Calculated properties

Compound	Symmetry	Case	Theory	Remark	Result	experiment
Ca6Pd5Ag	Cmmm	-	r2SCAN	-	unit-cell edge length a 5.004 Å; b-axis length 15.01 Å; unit cell dimension c 7.043 Å	-
BaAg2GeS4	I222, no. 23	-	HSE06	-	unit-cell edge length a 6.755 Å; b-axis length 7.009 Å; unit cell dimension c 8.126 Å; mass per unit volume 4.782 g/cm^3; average nearest-neighbor distance 2.426 Å; shortest nearest-neighbor distance 2.219 Å	BaAg2GeS4 (tetragonal, I-42m): density 4.93 g/cm³ (calculated from X-ray cell)
YPdGe2	P21/m, no. 11	-	r2SCAN	-	unit-cell edge length a 4.016 Å; b-axis length 4.286 Å; unit cell dimension c 9.226 Å	-
Cs3ZnH5	I4/mcm, no. 140	Hg on the Zn site (Hg_Zn), 1 in 4	r2SCAN	-	unit-cell edge length a 8.287 Å; unit cell dimension c 12.32 Å; average distance from the impurity site to the 4 nearest atoms 1.801 Å; relative change in mean atomic volume 1.879 %	-
ZrTiAs2	P63mc, no. 186	Mn on the Ti site (Mn_Ti), 1 in 8	r2SCAN	-	unit-cell edge length a 3.751 Å; unit cell dimension c 12.45 Å; average distance from the impurity site to the 6 nearest atoms 2.618 Å; relative change in mean atomic volume 0.456 %	-
Ca2MgCu4Ga3	C222, no. 21	-	r2SCAN	-	unit-cell edge length a 5.892 Å; b-axis length 17.71 Å; unit cell dimension c 10.39 Å	-
MnPdNiAu	I-4m2, no. 119	Pt on the Ni site (Pt_Ni), 1 in 8	r2SCAN	doubtful	unit-cell edge length a 3.918 Å; unit cell dimension c 7.588 Å; average distance from the impurity site to the 12 nearest atoms 2.775 Å; relative change in mean atomic volume 1.345 %	-
Sc4IrPt2Zn	R-3m	-	r2SCAN	-	unit-cell edge length a 4.623 Å; unit cell dimension c 22.76 Å	-